With the RPA on a reaction (on r2SCAN's orbitals), we obtain for CaMg$_{4}$Te$_{5}$ (I4/mmm) (reaction: release_Te) a random-phase approximation (RPA) energy to liberate solid tellurium of 2.05 eV per Te atom.

Calculations on ZrSnGe (P4/mmm) with r2SCAN yield a crystal density of 6.63 g/cm³, an E$_{hull}$ (compound itself excluded from the hull) of 271 meV/atom, a cohesive energy per atom of 4.59 eV per atom and a Fermi-level density of states of 0.47 per eV per atom.

With r2SCAN+rVV10, we obtain for B3N3I2 (C2) a net spin moment of 0.00 Bohr magnetons per atom.

With r2SCAN, we obtain for the (210) surface of Ba2LaNb5O15 (P4/mbm) a surface energy of 1.16 J/m^2.

With r2SCAN, we obtain for Ca3Mg2As2S2 (R-3m) a crystal density of 3.03 g/cm³, an E$_{hull}$ (compound itself excluded from the hull) of 27 meV/atom and a cohesive energy per atom of 4.07 eV per atom.

Calculations on BiSnTe (P$\bar{3}$m1) with r2SCAN+rVV10 yield a net spin moment of 0.00 Bohr magnetons per atom.

With r2SCAN, we obtain for TiNb$_{2}$Fe$_{2}$Co$_{2}$Zn (P$\bar{4}$m2) a cell volume per atom of 13.5 Å^3/atom.

Calculations on CaLa$_{2}$PtO$_{6}$ (P2$_{1}$/c) (spin-paired calculation) with r2SCAN yield a crystal density of 7.33 g/cm³ and a cohesive energy per atom of 6.04 eV per atom.

Calculations on Li$_{2}$CoN (Immm) with r2SCAN yield a net spin moment of 0.00 Bohr magnetons per atom.

Calculations on V$_{3}$W$_{5}$Cu$_{2}$ (P4/nmm) with r2SCAN yield a cell volume per atom of 14.2 Å^3/atom.

Calculations on Mg$_{2}$HfV (P4/nmm) with r2SCAN yield a site magnetic moment (max.) of 1.76 Bohr magnetons, a magnetization of 0.00 T and a magnitude of the spin polarisation of the Fermi-level density of states of 0.00 %.

Calculations on MnCoNi$_{5}$Al$_{3}$ (R3m) with r2SCAN yield a net spin moment of 0.63 Bohr magnetons per atom.

With r2SCAN+rVV10, we obtain for Al$_{2}$GeSb$_{2}$ (P$\bar{4}$2$_{1}$m) a net spin moment of 0.00 Bohr magnetons per atom.

With r2SCAN+U, we obtain for copper magnesium oxide (CuMgO2) (C2/m, #12) (remark: with a gain too small to trust) a spin-spiral twist rate q of 308 ° per nm, a pitch length of the magnetic spiral of 12 angstrom and a spin-spiral turn angle between the closest neighbors that turn, measured from collinear alignment of 82 °.

Calculations on Cs$_{2}$CoBr$_{4}$ (Pnma) with HSE06 yield a calculated E$_{gap}$ of 4.24 eV.

With r2SCAN, we obtain for BaSrYNbO$_{6}$ (P4$_{2}$/n) a crystal density of 5.71 g/cm³, an E$_{hull}$ (compound itself excluded from the hull) of 11 meV/atom and a cohesive energy per atom of 6.52 eV per atom.

Calculations on MgCrN$_{2}$ (R$\bar{3}$m) with r2SCAN yield a shear modulus μ of 149 GPa and an E of 362 GPa.

With r2SCAN+U, we obtain for Nd$_{4}$Cu$_{5}$O$_{11}$ (C2/m) a crystal density of 6.73 g/cm³ and an E$_{hull}$ (compound itself excluded from the hull) of 33 meV/atom.

Calculations on the (110) face of MnSiO$_{3}$ clinopyroxene with r2SCAN+U yield a surface energy of 0.84 J/m^2.

With r2SCAN, we obtain for BaLa$_{2}$SnTe$_{2}$ (Pmmn) a net spin moment of 0.00 Bohr magnetons per atom.

Calculations on NiFe$_{2}$SiO$_{6}$ (Pbca) with r2SCAN+U yield a formation enthalpy of -2.00 eV per atom.

Calculations on Ag$_{2}$ZnRuO$_{4}$ (C2/m) with r2SCAN yield a site magnetic moment (max.) of 1.12 Bohr magnetons, a magnetization of 0.00 T and an energy by which FM order is favored over the best competing order of -14 meV per magnetic atom.

Calculations on the (105) face of V$_{5}$B$_{2}$As (I4/mcm) with PBEsol yield a surface energy of 3.09 J/m^2.

With r2SCAN with independent particles and HSE06's gap, at long wavelengths, we obtain for Sr$_{2}$Bi$_{3}$RuO$_{12}$ (C2) (gap: HSE06, wavelength: 589, thickness: 500) an independent-particle refractive index in the long-wavelength limit of 2.18 and a Δn(ω→0) in the IPA of 0.277.

Calculations on the (112) surface of Be2SiC2 (P-4m2) with r2SCAN+rVV10 yield a surface energy of 2.19 J/m^2.

Calculations on GaRuNbO$_{6}$ (P$\bar{1}$) with r2SCAN yield a net spin moment of 0.01 Bohr magnetons per atom.

Calculations on SnIrO4 (Cmmm) with r2SCAN+rVV10 yield a crystal density of 9.11 g/cm³, an E$_{hull}$ (compound itself excluded from the hull) of 96 meV/atom, a cohesive energy per atom of 5.12 eV per atom and a Fermi-level density of states of 0.14 per eV per atom.

Calculations on the (0001) surface of V3Mn4C5 (P-3m1) with r2SCAN yield a surface energy of 1.59 J/m^2.

With r2SCAN+rVV10, we obtain for Fe$_{2}$PdS$_{4}$ (P$\bar{1}$) a formation enthalpy of -0.44 eV per atom.

With r2SCAN+rVV10, we obtain for TeSO (P2$_{1}$) a formation enthalpy of -0.45 eV per atom.

With r2SCAN+U, we obtain for the (10$\bar{1}$4) face of calcite-type CrBO$_{3}$ a surface energy of 1.21 J/m^2.

Calculations on YCr$_{2}$As$_{3}$ (P6$_{3}$/mmc) with r2SCAN+rVV10 yield a cell volume per atom of 18.9 Å^3/atom.